According to RPBE, intergranular diffusion of F along the Σ5 (310)[001] symmetrical tilt boundary in fcc Rh (remark: the same calculation in r2SCAN missed its lab check) has a relative energy of substitutional F, referenced to the most stable F state there of 0.06 eV, a relative energy of the substitutional F–vacancy pair on Rh sites, referenced to the most stable F state there of 0.79 eV and a relative stability of the F interstitial (energy above the lowest-energy F state there) of 0.00 eV.